Simulation summary

Formula	Space group	System	Method	Remark	Result
SiO2	Pna21	+1.6% uniaxial strain along [001]	DFT (PBEsol)	-	maximum distance from O to its first-shell neighbors 1.620 Å; mean ε<sub>trans</sub> -0.086 %
CdZn<sub>6</sub>O<sub>7</sub>	Imm2, #44	+2.4% equibiaxial strain in (010)	DFT (PBEsol)	-	maximum distance from O to its first-shell neighbors 2.193 Å; relative change in the (010) interplanar spacing -2.356 %
Al<sub>3</sub>GaO<sub>6</sub>	Cm, #8	+1.5% equibiaxial strain in (010)	DFT (PBE)	-	maximum distance from O to its first-shell neighbors 2.091 Å; relative change in the (010) interplanar spacing -0.699 %
Ru<sub>3</sub>IrO<sub>8</sub>	Cmmm, #65	-2% equibiaxial strain in (010)	r2SCAN meta-GGA	doubtful	maximum distance from O to its first-shell neighbors 1.995 Å
MgZn3O4	Amm2	+1.5% uniaxial strain along [001]	DFT (PBE)	-	maximum distance from O to its first-shell neighbors 2.053 Å; mean ε<sub>trans</sub> -0.416 %
NiCdO<sub>4</sub>	Amm2, #38	-	PBE+D3(BJ)	-	maximum distance from O to its first-shell neighbors 2.511 Å
KBiZr<sub>2</sub>O<sub>6</sub>	C2/m, #12	+1.5% equibiaxial strain in (010)	DFT (PBE)	-	maximum distance from O to its first-shell neighbors 2.108 Å; relative change in the (010) interplanar spacing -1.026 %
WTiO<sub>4</sub>	Cmmm, #65	-	DFT (PBEsol)	-	maximum distance from O to its first-shell neighbors 2.019 Å
TaNbO<sub>5</sub>	Pmc2<sub>1</sub>, #26	uniaxial [100] strain of -4.5%	DFT (PBEsol)	-	maximum distance from O to its first-shell neighbors 2.144 Å; mean ε<sub>trans</sub> 1.017 %
WTi<sub>2</sub>VO<sub>8</sub>	Pmmm, #47	uniaxial [100] strain of -1%	DFT (PBE)	-	maximum distance from O to its first-shell neighbors 2.033 Å; mean ε<sub>trans</sub> 0.325 %
orthorhombic LaInO3	Pnma	-0.75% uniaxial strain along [010]	DFT (PBE)	-	maximum distance from O to its first-shell neighbors 2.498 Å; mean ε<sub>trans</sub> 0.233 %
Li<sub>4</sub>RuIrO<sub>6</sub>	C2, #5	+1.6% equibiaxial strain in (010)	DFT (PBE)	-	maximum distance from O to its first-shell neighbors 2.250 Å; relative change in the (010) interplanar spacing -0.984 %